Simulation summary

Hf3CN2 in P21/m, neutral C interstitial, 24-atom cell, from the pure elements / r2SCAN / E_form: 4.30 eV
cubic NaSi2 in No. 213, neutral sodium vacancy (V_Na), 24-atom supercell, Na-rich conditions / PET-MAD-S 1.6+D3(BJ) (machine-learned potential) / E_form: 2.02 eV